Computed values

rev-vdW-DF2 run on ScI adsorbed on Sc/Si-terminated ScSi(010) (axes c < a < b) finished: q_ads (Bader) = -0.08 e, adsorption-induced work function change at a coverage of one adsorbate per 1.16 nm² = 0.49 eV, largest harmonic frequency of the adsorbed species = 216 cm⁻¹
HISS run on C (Fd-3m), NV center (N_C–V_C), net spin 2 μB at charge -1 and 1 μB at charge -2 (remark: such barriers missed their lab check, and real ones can be far lower) finished: nonradiative electron capture barrier in the Marcus approximation, charge state -1 before capture = 0.54 eV
PBEsol on HSE06 geometries run on monoclinic HfO2 (P21/c), N on O's site next to Sn on Hf's site, charge +2, spin 1/2, on the O site with 3 Hf at a mean 2.08 Å, about C1 symmetry, nucleus: Hf with 6 O at 2.05 to 2.23 Å and 1 N at 2.24 Å, 2.24 Å from the atom with the most spin finished: spin density integrated over the atom's Voronoi cell = -0.003 electrons
r²SCAN+rVV10 run on Al-for-Hf substitution at the (010)-plane 180° ferroelectric domain wall in o-phase (Pca2_1) HfO2, with the tetragonal pattern kept and the polar layers in register, at +1% biaxial strain across the polar axis, charge -1, defect at (0, 0, 0) of the non-polar parent's cell, one defect per 53 Å² of wall, wall moving with oxygen staying in its cation tetrahedron (remark: not checked against measurements; uncorrected for its images' field, which can attract the wall) finished: domain-wall step barrier through the defect, easier direction = 0.100 eV, activation energy of the single wall step that crosses the defect, taken in the harder direction = 0.329 eV, highest overall energy barrier for domain-wall motion past the defect in the easier direction = 0.798 eV, overall barrier to wall passage through the defect, higher-barrier direction = 0.798 eV
CCSD(T)//ωB97X-D3(BJ) run on reaction Mo(SiH3)F5(g) + e⁻ → MoF5⁻(g) + SiH3⁺(g) + e⁻ (remark: not checked against measurements; some of this molecule's thresholds have a large triples correction) finished: thermodynamic threshold (T = 0 K) = 5.73 eV
PBEsol ΔSCF on r²SCAN+rVV10 geometries run on α-cristobalite SiO2(101) with 4.9 single silanols per nm², surface O atom (bonded to H and Si, and to Y of the adsorbate; donating an H bond to O; 0.1 Å below the adsorbate-free surface's top heavy atom) beside the adsorbed product of the step O-H* + Y(MeCp)3 → O-Y(MeCp)2* + MeCpH, coverage 0.61 per nm² (remark: its lab check passed, but had no case like this; the product may have lower forms) finished: BE(O 1s) relative to E_vac of the surface prior to adsorption (single-line experimental calibration) = 538.96 eV, ΔBE(O 1s) vs. the substrate peak = 1.02 eV
hybrid DFT (HSE06) run on Ge-I, Bi–F defect pair (Bi_Ge–F_i), in its lowest form at each charge finished: hydrostatic strain-induced shift in formation energy for charge state q = 0 at ΔV/V = -1.5% = 166 meV, hydrostatic strain-induced shift in formation energy for charge state q = 0 at ΔV/V = +1.5% = -160 meV, formation energy relative to the unstrained crystal at -2% biaxial strain in the (001) plane, most stable orientation, defect charge 0 = 290 meV, formation energy relative to the unstrained crystal at +2% biaxial strain in the (001) plane, most stable orientation, defect charge 0 = -277 meV, change in defect formation energy at -1% strain under uniaxial stress along [110] for charge state 0, most favorable orientation = 64 meV, change in defect formation energy at +1% strain under uniaxial stress along [110] for charge state 0, most favorable orientation = -74 meV
hybrid DFT (HSE06) run on interstitial H atom near the interface of HfO2 with GaN(0001), 0.1 Å into the GaN from interface 2, the N face, (000-1), of GaN against HfO2, bonded to 1 N at charge +1, bonded to 2 Hf at charge -1 (remark: one site in one model; this method missed its lab check; includes rebonding) finished: ΔQ between the relaxed geometries of charge states +1 and -1 = 16.7 amu^½ Å